Relaxed structures from a DFT study of Al(C2H5)(EtCp) adsorbed on Al-terminated NiAl(100)

They can include metastable forms and reference structures, such as a clean host or a free molecule. Learned potentials proposed many of the starting structures, and made any amorphous part.

A slab (Al73C9H14Ni54), relaxed in rev-vdW-DF2 with the first 72 atoms held:
150
Lattice="12.2214 0 0 0 12.2214 0 0 0 27.5" pbc="T T F"
Al 2.037 0 6
Al 6.111 0 6
Al 10.184 0 6
Al 0 2.037 6
Al 4.074 2.037 6
Al 8.148 2.037 6
Al 2.037 4.074 6
Al 6.111 4.074 6
Al 10.184 4.074 6
Al 0 6.111 6
Al 4.074 6.111 6
Al 8.148 6.111 6
Al 2.037 8.148 6
Al 6.111 8.148 6
Al 10.184 8.148 6
Al 0 10.184 6
Al 4.074 10.184 6
Al 8.148 10.184 6
Ni 0 0 7.44
Ni 4.074 0 7.44
Ni 8.148 0 7.44
Ni 2.037 2.037 7.44
Ni 6.111 2.037 7.44
Ni 10.184 2.037 7.44
Ni 0 4.074 7.44
Ni 4.074 4.074 7.44
Ni 8.148 4.074 7.44
Ni 2.037 6.111 7.44
Ni 6.111 6.111 7.44
Ni 10.184 6.111 7.44
Ni 0 8.148 7.44
Ni 4.074 8.148 7.44
Ni 8.148 8.148 7.44
Ni 2.037 10.184 7.44
Ni 6.111 10.184 7.44
Ni 10.184 10.184 7.44
Al 2.037 0 8.881
Al 6.111 0 8.881
Al 10.184 0 8.881
Al 0 2.037 8.881
Al 4.074 2.037 8.881
Al 8.148 2.037 8.881
Al 2.037 4.074 8.881
Al 6.111 4.074 8.881
Al 10.184 4.074 8.881
Al 0 6.111 8.881
Al 4.074 6.111 8.881
Al 8.148 6.111 8.881
Al 2.037 8.148 8.881
Al 6.111 8.148 8.881
Al 10.184 8.148 8.881
Al 0 10.184 8.881
Al 4.074 10.184 8.881
Al 8.148 10.184 8.881
Ni 0 0 10.321
Ni 4.074 0 10.321
Ni 8.148 0 10.321
Ni 2.037 2.037 10.321
Ni 6.111 2.037 10.321
Ni 10.184 2.037 10.321
Ni 0 4.074 10.321
Ni 4.074 4.074 10.321
Ni 8.148 4.074 10.321
Ni 2.037 6.111 10.321
Ni 6.111 6.111 10.321
Ni 10.184 6.111 10.321
Ni 0 8.148 10.321
Ni 4.074 8.148 10.321
Ni 8.148 8.148 10.321
Ni 2.037 10.184 10.321
Ni 6.111 10.184 10.321
Ni 10.184 10.184 10.321
Al 2.036 0.003 11.784
Al 10.187 0.004 11.755
Al 0 2.045 11.759
Al 4.077 2.024 11.786
Al 8.15 2.041 11.755
Al 2.049 4.074 11.791
Al 6.114 4.068 11.775
Al 10.189 4.077 11.758
Al 0.007 6.125 11.787
Al 4.086 6.088 11.774
Al 8.148 6.113 11.782
Al 6.123 8.144 11.784
Al 2.023 8.152 11.767
Al 10.171 8.157 11.786
Al 4.074 10.189 11.78
Al 8.135 10.176 11.781
Al 12.216 10.196 11.777
Al 6.102 12.206 11.779
Ni 4.065 8.126 13.132
Ni 8.166 0.02 13.178
Ni 12.18 0.062 13.235
Ni 6.138 2.006 13.249
Ni 10.183 2.045 13.236
Ni 2.019 2.053 13.249
Ni 8.202 4.039 13.235
Ni 0.01 4.092 13.171
Ni 2.078 6.133 13.195
Ni 6.09 6.133 13.249
Ni 10.201 6.106 13.229
Ni 2.062 10.157 13.234
Ni 4.057 4.067 13.29
Ni 0 8.152 13.26
Ni 8.118 8.162 13.326
Ni 6.062 10.133 13.281
Ni 10.16 10.219 13.258
Ni 4.08 12.175 13.311
Al 10.166 0.022 14.626
Al 4.074 2.013 14.6
Al 8.161 2.022 14.628
Al -0.001 2.095 14.627
Al 6.145 4.071 14.554
Al 10.234 4.088 14.624
Al 8.156 6.079 14.593
Al 10.19 8.154 14.615
Al 0.011 10.222 14.577
Al 8.118 10.23 14.618
Al 1.997 12.214 14.6
Al 6.15 12.191 14.616
Al 1.999 4.09 14.741
Al 0.007 6.099 14.71
Al 4.075 6.082 14.735
Al 2.016 8.126 14.681
Al 4.044 10.151 14.748
Al 6.076 8.12 14.75
C 5.069 8.06 16.53
C 3.959 9.152 16.524
C 2.622 8.361 16.605
C 4.346 6.683 16.692
Al 1.507 5.601 16.962
H 4.213 3.834 17.111
H 6.148 5.537 17.076
H 1.837 8.923 17.141
C 2.948 7.009 17.255
H 5.766 8.226 17.374
H 4.081 9.832 17.386
C 5.177 5.748 17.571
C 4.521 4.434 17.986
H 12.003 4.115 18.178
H 11.092 6.484 18.392
H 3.033 7.139 18.364
C 0.433 4.944 18.503
H 5.444 6.311 18.492
H 5.209 3.818 18.585
H 3.624 4.61 18.601
C 11.813 6.075 19.12
H 1.114 4.52 19.263
H 0.221 6.916 19.456
H 11.234 5.736 19.995

A slab (Al73C9H14Ni54), relaxed in rev-vdW-DF2 with the first 72 atoms held:
150
Lattice="12.2214 0 0 0 12.2214 0 0 0 27.5" pbc="T T F"
Al 2.037 0 6
Al 6.111 0 6
Al 10.184 0 6
Al 0 2.037 6
Al 4.074 2.037 6
Al 8.148 2.037 6
Al 2.037 4.074 6
Al 6.111 4.074 6
Al 10.184 4.074 6
Al 0 6.111 6
Al 4.074 6.111 6
Al 8.148 6.111 6
Al 2.037 8.148 6
Al 6.111 8.148 6
Al 10.184 8.148 6
Al 0 10.184 6
Al 4.074 10.184 6
Al 8.148 10.184 6
Ni 0 0 7.44
Ni 4.074 0 7.44
Ni 8.148 0 7.44
Ni 2.037 2.037 7.44
Ni 6.111 2.037 7.44
Ni 10.184 2.037 7.44
Ni 0 4.074 7.44
Ni 4.074 4.074 7.44
Ni 8.148 4.074 7.44
Ni 2.037 6.111 7.44
Ni 6.111 6.111 7.44
Ni 10.184 6.111 7.44
Ni 0 8.148 7.44
Ni 4.074 8.148 7.44
Ni 8.148 8.148 7.44
Ni 2.037 10.184 7.44
Ni 6.111 10.184 7.44
Ni 10.184 10.184 7.44
Al 2.037 0 8.881
Al 6.111 0 8.881
Al 10.184 0 8.881
Al 0 2.037 8.881
Al 4.074 2.037 8.881
Al 8.148 2.037 8.881
Al 2.037 4.074 8.881
Al 6.111 4.074 8.881
Al 10.184 4.074 8.881
Al 0 6.111 8.881
Al 4.074 6.111 8.881
Al 8.148 6.111 8.881
Al 2.037 8.148 8.881
Al 6.111 8.148 8.881
Al 10.184 8.148 8.881
Al 0 10.184 8.881
Al 4.074 10.184 8.881
Al 8.148 10.184 8.881
Ni 0 0 10.321
Ni 4.074 0 10.321
Ni 8.148 0 10.321
Ni 2.037 2.037 10.321
Ni 6.111 2.037 10.321
Ni 10.184 2.037 10.321
Ni 0 4.074 10.321
Ni 4.074 4.074 10.321
Ni 8.148 4.074 10.321
Ni 2.037 6.111 10.321
Ni 6.111 6.111 10.321
Ni 10.184 6.111 10.321
Ni 0 8.148 10.321
Ni 4.074 8.148 10.321
Ni 8.148 8.148 10.321
Ni 2.037 10.184 10.321
Ni 6.111 10.184 10.321
Ni 10.184 10.184 10.321
Al 2.034 0.015 11.786
Al 6.106 0 11.763
Al 10.205 0.005 11.765
Al 0.001 2.033 11.802
Al 4.066 2.026 11.764
Al 8.142 2.05 11.761
Al 2.011 4.059 11.773
Al 6.11 4.075 11.769
Al 10.178 4.066 11.79
Al 0.005 6.084 11.769
Al 4.082 6.125 11.78
Al 8.136 6.116 11.785
Al 2.068 8.138 11.767
Al 6.119 8.149 11.801
Al 10.164 8.151 11.754
Al -0.001 10.21 11.753
Al 4.09 10.184 11.79
Al 8.144 10.171 11.766
Ni 12.216 8.16 13.018
Ni 8.164 -0.001 13.113
Ni 4.056 4.058 13.16
Ni 2.054 6.098 13.205
Ni 10.197 6.14 13.188
Ni 2.017 10.163 13.165
Ni 10.209 10.171 13.21
Ni 4.113 0.03 13.267
Ni 10.153 2.024 13.256
Ni 2.07 2.058 13.313
Ni 6.083 2.066 13.25
Ni 8.098 4.05 13.279
Ni 12.195 4.115 13.349
Ni 6.084 6.069 13.25
Ni 4.046 8.153 13.35
Ni 8.239 8.188 13.312
Ni 6.13 10.2 13.284
Ni 12.195 12.14 13.323
Al 6.179 0.021 14.604
Al 8.126 1.983 14.613
Al 12.204 2.01 14.581
Al 10.136 4.105 14.628
Al 8.159 6.122 14.599
Al 6.156 8.128 14.594
Al 4.045 10.213 14.628
Al 8.191 10.243 14.625
Al 2.049 12.178 14.587
Al 10.137 12.194 14.63
Al 4.088 2.046 14.679
Al 2.036 4.111 14.652
Al 6.096 4.086 14.711
Al 4.064 6.114 14.688
Al 0.003 6.205 14.67
Al 1.956 8.146 14.671
Al 10.272 8.147 14.719
Al 0.019 10.099 14.714
C 5.159 4.071 16.52
C 4.06 5.204 16.51
Al 0.005 8.143 16.535
C 4.36 2.763 16.691
C 2.742 4.454 16.716
C 3.011 3.102 17.023
H 4.82 1.914 17.212
H 1.869 4.953 17.154
H 2.224 1.129 17.32
H 4.222 5.932 17.325
H 1.004 2.421 17.352
H 5.863 4.207 17.359
C 2.036 2.165 17.656
C 0.213 8.07 18.516
H 2.188 7.111 18.574
H 2.252 8.877 18.61
H 11.874 7.195 18.889
H 11.936 8.957 18.946
C 1.679 8.006 18.968
C 2.148 2.235 19.19
H 3.158 1.961 19.524
H 1.931 3.25 19.553
H 1.432 1.542 19.652
H 1.776 7.979 20.066

A slab (Al73C9H14Ni54), relaxed in rev-vdW-DF2 with the first 72 atoms held:
150
Lattice="12.2214 0 0 0 12.2214 0 0 0 27.5" pbc="T T F"
Al 2.037 0 6
Al 6.111 0 6
Al 10.184 0 6
Al 0 2.037 6
Al 4.074 2.037 6
Al 8.148 2.037 6
Al 2.037 4.074 6
Al 6.111 4.074 6
Al 10.184 4.074 6
Al 0 6.111 6
Al 4.074 6.111 6
Al 8.148 6.111 6
Al 2.037 8.148 6
Al 6.111 8.148 6
Al 10.184 8.148 6
Al 0 10.184 6
Al 4.074 10.184 6
Al 8.148 10.184 6
Ni 0 0 7.44
Ni 4.074 0 7.44
Ni 8.148 0 7.44
Ni 2.037 2.037 7.44
Ni 6.111 2.037 7.44
Ni 10.184 2.037 7.44
Ni 0 4.074 7.44
Ni 4.074 4.074 7.44
Ni 8.148 4.074 7.44
Ni 2.037 6.111 7.44
Ni 6.111 6.111 7.44
Ni 10.184 6.111 7.44
Ni 0 8.148 7.44
Ni 4.074 8.148 7.44
Ni 8.148 8.148 7.44
Ni 2.037 10.184 7.44
Ni 6.111 10.184 7.44
Ni 10.184 10.184 7.44
Al 2.037 0 8.881
Al 6.111 0 8.881
Al 10.184 0 8.881
Al 0 2.037 8.881
Al 4.074 2.037 8.881
Al 8.148 2.037 8.881
Al 2.037 4.074 8.881
Al 6.111 4.074 8.881
Al 10.184 4.074 8.881
Al 0 6.111 8.881
Al 4.074 6.111 8.881
Al 8.148 6.111 8.881
Al 2.037 8.148 8.881
Al 6.111 8.148 8.881
Al 10.184 8.148 8.881
Al 0 10.184 8.881
Al 4.074 10.184 8.881
Al 8.148 10.184 8.881
Ni 0 0 10.321
Ni 4.074 0 10.321
Ni 8.148 0 10.321
Ni 2.037 2.037 10.321
Ni 6.111 2.037 10.321
Ni 10.184 2.037 10.321
Ni 0 4.074 10.321
Ni 4.074 4.074 10.321
Ni 8.148 4.074 10.321
Ni 2.037 6.111 10.321
Ni 6.111 6.111 10.321
Ni 10.184 6.111 10.321
Ni 0 8.148 10.321
Ni 4.074 8.148 10.321
Ni 8.148 8.148 10.321
Ni 2.037 10.184 10.321
Ni 6.111 10.184 10.321
Ni 10.184 10.184 10.321
Al 12.191 6.116 11.74
Al 2.031 8.178 11.741
Al 2.047 0.012 11.818
Al 6.083 0.006 11.784
Al 10.22 0 11.761
Al 0.028 2.031 11.791
Al 4.073 2.024 11.795
Al 8.143 2.068 11.786
Al 2.05 4.063 11.761
Al 6.126 4.075 11.798
Al 10.162 4.079 11.789
Al 4.083 6.1 11.76
Al 8.137 6.097 11.813
Al 6.113 8.117 11.786
Al 10.17 8.132 11.771
Al 0.016 10.2 11.773
Al 4.064 10.207 11.787
Al 8.147 10.154 11.758
Ni 8.164 12.213 13.011
Ni 1.987 6.16 13.114
Ni 10.194 2.015 13.206
Ni 0.011 4.11 13.186
Ni 4.034 8.144 13.195
Ni 12.219 8.146 13.19
Ni 6.122 10.168 13.189
Ni 10.194 10.175 13.175
Ni 6.108 2.044 13.285
Ni 2.086 2.075 13.338
Ni 4.102 4.051 13.251
Ni 6.07 6.064 13.332
Ni 10.192 6.11 13.278
Ni 8.148 8.181 13.299
Ni 2.036 10.179 13.281
Ni 12.188 12.218 13.322
Ni 4.135 0.018 13.393
Ni 8.133 4.012 13.41
Al 0.002 2.081 14.631
Al 10.229 4.037 14.63
Al 2.025 4.172 14.573
Al 0.012 6.129 14.614
Al 3.973 6.126 14.568
Al 8.15 6.132 14.623
Al 2.013 8.135 14.613
Al 6.069 8.149 14.628
Al 10.208 8.172 14.629
Al 4.109 10.152 14.637
Al 12.193 10.153 14.629
Al 2.027 12.219 14.638
Al 8.175 1.906 14.71
Al 4.114 2.047 14.726
Al 6.098 4.05 14.741
Al 8.165 10.225 14.663
Al 6.237 12.178 14.697
Al 10.136 12.195 14.685
Al 8.238 12.1 16.523
C 4.383 2.776 16.786
C 5.384 3.879 16.812
H 3.312 3.008 16.856
H 5.045 4.922 16.872
H 7.968 4.864 17.149
C 4.949 1.724 17.564
C 6.47 3.432 17.635
H 4.472 0.759 17.744
H 9.217 2.773 17.881
C 6.211 2.107 18.03
C 7.642 4.272 18.029
H 6.988 9.94 18.387
H 9.292 11.01 18.512
C 8.379 11.631 18.462
H 6.879 1.485 18.619
C 8.835 3.511 18.604
H 9.654 4.203 18.843
H 7.29 5.028 18.756
C 7.18 10.836 18.999
H 6.252 11.43 18.988
H 8.587 0.293 19.089
H 8.567 2.976 19.527
H 7.336 10.498 20.037

A slab (Al73C9H14Ni54), relaxed in rev-vdW-DF2 with the first 72 atoms held:
150
Lattice="12.2214 0 0 0 12.2214 0 0 0 27.5" pbc="T T F"
Al 2.037 0 6
Al 6.111 0 6
Al 10.184 0 6
Al 0 2.037 6
Al 4.074 2.037 6
Al 8.148 2.037 6
Al 2.037 4.074 6
Al 6.111 4.074 6
Al 10.184 4.074 6
Al 0 6.111 6
Al 4.074 6.111 6
Al 8.148 6.111 6
Al 2.037 8.148 6
Al 6.111 8.148 6
Al 10.184 8.148 6
Al 0 10.184 6
Al 4.074 10.184 6
Al 8.148 10.184 6
Ni 0 0 7.44
Ni 4.074 0 7.44
Ni 8.148 0 7.44
Ni 2.037 2.037 7.44
Ni 6.111 2.037 7.44
Ni 10.184 2.037 7.44
Ni 0 4.074 7.44
Ni 4.074 4.074 7.44
Ni 8.148 4.074 7.44
Ni 2.037 6.111 7.44
Ni 6.111 6.111 7.44
Ni 10.184 6.111 7.44
Ni 0 8.148 7.44
Ni 4.074 8.148 7.44
Ni 8.148 8.148 7.44
Ni 2.037 10.184 7.44
Ni 6.111 10.184 7.44
Ni 10.184 10.184 7.44
Al 2.037 0 8.881
Al 6.111 0 8.881
Al 10.184 0 8.881
Al 0 2.037 8.881
Al 4.074 2.037 8.881
Al 8.148 2.037 8.881
Al 2.037 4.074 8.881
Al 6.111 4.074 8.881
Al 10.184 4.074 8.881
Al 0 6.111 8.881
Al 4.074 6.111 8.881
Al 8.148 6.111 8.881
Al 2.037 8.148 8.881
Al 6.111 8.148 8.881
Al 10.184 8.148 8.881
Al 0 10.184 8.881
Al 4.074 10.184 8.881
Al 8.148 10.184 8.881
Ni 0 0 10.321
Ni 4.074 0 10.321
Ni 8.148 0 10.321
Ni 2.037 2.037 10.321
Ni 6.111 2.037 10.321
Ni 10.184 2.037 10.321
Ni 0 4.074 10.321
Ni 4.074 4.074 10.321
Ni 8.148 4.074 10.321
Ni 2.037 6.111 10.321
Ni 6.111 6.111 10.321
Ni 10.184 6.111 10.321
Ni 0 8.148 10.321
Ni 4.074 8.148 10.321
Ni 8.148 8.148 10.321
Ni 2.037 10.184 10.321
Ni 6.111 10.184 10.321
Ni 10.184 10.184 10.321
Al 4.082 2.031 11.79
Al 12.217 2.017 11.752
Al 8.141 2.057 11.766
Al 2.066 4.079 11.771
Al 6.115 4.076 11.8
Al 10.162 4.072 11.752
Al 0.011 6.141 11.768
Al 4.09 6.084 11.774
Al 8.132 6.109 11.788
Al 6.121 8.14 11.768
Al 2.023 8.155 11.779
Al 10.183 8.163 11.791
Al 4.073 10.183 11.768
Al 8.147 10.178 11.764
Al 12.219 10.192 11.8
Al 2.03 12.21 11.784
Al 6.098 12.217 11.762
Al 10.198 12.218 11.766
Ni 12.212 4.067 13.02
Ni 8.148 0.017 13.112
Ni 2.003 2.049 13.184
Ni 10.199 2.062 13.21
Ni 2.054 6.127 13.21
Ni 10.208 6.088 13.164
Ni 4.09 8.13 13.161
Ni 2.08 10.158 13.247
Ni 12.18 0.094 13.311
Ni 6.121 2.008 13.265
Ni 8.236 4.047 13.314
Ni 6.089 6.154 13.319
Ni 8.111 8.185 13.275
Ni 6.08 10.156 13.251
Ni 10.168 10.204 13.284
Ni 4.096 12.169 13.271
Ni 4.036 4.046 13.355
Ni 12.216 8.119 13.35
Al 2.024 0.011 14.598
Al 10.125 0.044 14.626
Al 4.035 1.98 14.624
Al 8.176 1.99 14.63
Al 6.147 4.064 14.568
Al 8.195 6.119 14.592
Al 10.155 8.118 14.626
Al 0.02 10.231 14.591
Al 8.126 10.256 14.602
Al 6.163 12.199 14.611
Al 0.001 2.124 14.719
Al 1.948 4.076 14.676
Al 10.271 4.092 14.715
Al 0.002 6.029 14.673
Al 4.04 6.113 14.655
Al 2.037 8.139 14.679
Al 6.102 8.168 14.7
Al 4.061 10.175 14.713
Al 0.006 4.078 16.536
C 2.923 8.16 16.513
C 4.078 9.231 16.515
C 5.38 8.397 16.669
C 3.629 6.845 16.788
H 6.778 5.912 17.015
C 4.983 7.061 17.068
H 3.088 5.975 17.174
H 6.199 8.848 17.248
H 4.879 4.208 17.292
H 2.17 8.361 17.295
H 3.963 9.928 17.364
C 5.922 6.088 17.703
C 5.319 4.756 18.142
C 0.087 4.274 18.519
H 6.09 4.111 18.586
H 1.024 6.26 18.589
H 11.479 6.303 18.633
H 6.376 6.606 18.568
H 0.971 3.721 18.882
H 11.43 3.762 18.949
H 4.525 4.903 18.888
C 0.136 5.737 18.982
H 0.167 5.825 20.081
